Computed values

Calculations on DyBi2O4I (space group P4/mmm) with DFT-r2SCAN yield a density of 8.65 g/cm³ and an energy above competing phases of -57 meV/atom.